Simulation summary

Task: estimate the r2SCAN+rVV10 result for a 180° wall with an (100) wall plane in the polar o-phase (Pca2_1) of HfO2 (with the tetragonal pattern reversed and the polar layers in register, at -1% biaxial strain across the polar axis).
Answer: mean bond length of Hf (inside a domain) 2.134 Å, mean bond length of Hf (at the wall) 2.144 Å and mean bond length of Hf (at the moving wall's transition state) 2.135 Å

Task: estimate the r2SCAN+rVV10 result for a 180° wall with an (110) wall plane in the polar o-phase (Pca2_1) of Hf0.5Zr0.5O2 (with the tetragonal pattern reversed and the polar layers shifted by half a cell, cations ordered in planes that alternate along c).
Answer: mean bond length of Hf (inside a domain) 2.144 Å, mean bond length of Zr (inside a domain) 2.160 Å, mean bond length of Hf (at the wall) 2.146 Å, mean bond length of Zr (at the wall) 2.162 Å, mean bond length of Hf (at the moving wall's transition state) 2.154 Å and mean bond length of Zr (at the moving wall's transition state) 2.161 Å

Q: What does r2SCAN+rVV10 give for the 180° domain wall on (010) in polar orthorhombic (Pca21) Hf0.750Zr0.250O2 (with the tetragonal pattern reversed and the polar layers in register, which is locally Pbca, one random arrangement of 168 sites)?
A: The mean bond length of Hf (inside a domain) is 2.144 Å, the mean bond length of Zr (inside a domain) is 2.157 Å, the mean bond length of Hf (at the wall) is 2.142 Å and the mean bond length of Zr (at the wall) is 2.156 Å.

Task: estimate the r2SCAN+rVV10 result for baddeleyite-type TiO2 with 3 Hf for Ti in 8 formula units (one quasirandom arrangement, vanishing stress tensor, sp. gr. P1) (remark: not checked against measurements; the baddeleyite-type cell's phonons weren't tested).
Answer: mean bond length of Hf 2.098 Å, effective coordination number of Hf 6.7, mean bond length of Ti 1.997 Å and effective coordination number of Ti 6.1

Task: estimate the r2SCAN+rVV10 result for a 180° wall with an (010) wall plane in the polar o-phase (Pca2_1) of Hf0.929Ce0.071O2 (opposite tetragonal pattern on the two sides, polar layers in registry, local Pbca structure, one random alloy configuration, 168-site supercell).
Answer: mean bond length of Hf (inside a domain) 2.147 Å, mean bond length of Ce (inside a domain) 2.278 Å and mean bond length of Hf (at the wall) 2.145 Å

Q: What does r2SCAN+rVV10 give for the 180° domain wall on (010) in polar orthorhombic (Pca21) Hf0.929Ti0.071O2 (with the tetragonal pattern reversed and the polar layers in register, which is locally Pbca, one random arrangement of 168 sites)?
A: The mean bond length of Hf (inside a domain) is 2.141 Å, the mean bond length of Ti (inside a domain) is 2.077 Å and the mean bond length of Hf (at the wall) is 2.141 Å.

Q: What does r2SCAN+rVV10 give for anatase-type TiO2 with Hf occupying 4 of the Ti sites in 8 formula units (one quasirandom arrangement, vanishing stress tensor, sp. gr. P21) (remark: not checked against measurements)?
A: The mean bond length of Hf is 2.058 Å, the effective coordination number of Hf is 5.9, the mean bond length of Ti is 1.961 Å and the effective coordination number of Ti is 5.9.

Q: What does r2SCAN+rVV10 give for the 180° domain wall on (010) in polar orthorhombic (Pca21) Zr0.75Hf0.25O2 (with the tetragonal pattern kept and the polar layers in register, cations ordered with one Hf in each 12-atom cell)?
A: The mean bond length of Hf (inside a domain) is 2.144 Å, the mean bond length of Zr (inside a domain) is 2.160 Å, the mean bond length of Hf (at the wall) is 2.157 Å, the mean bond length of Zr (at the wall) is 2.179 Å, the mean bond length of Zr (at the moving wall's transition state) is 2.191 Å and the mean bond length of Hf (at the moving wall's transition state) is 2.175 Å.